Simulation summary

Q: What does LDA give for Ba3Ga2Si4(1 1 0) (C2/m, #12) (7.9 Å thick film)?
A: The work function is 3.38 eV.